We ran vdW-DF3-opt2 on Ta2Al (P63/mmc) and found that its volume is 17 Å³ per atom.
We ran hybrid DFT (HSE06) on calcium hafnium oxide (CaHfO3) (R-3, no. 148) and found that its computed band gap is 6.8 eV.
When AcHgO6I (P312) (+1% biaxial strain in the (10-10) plane) is calculated with DFT-PBEsol, the mean electronic relative permittivity is 4.250 and the long-wavelength refractive index (mean over directions) is 2.062.
We ran hybrid DFT (HSE06) on B4PAsSb2 (Pmm2, no. 25) (under 6 GPa pressure) (remark: without LO-TO splitting) and found that its highest zone-center phonon is 757 cm⁻¹.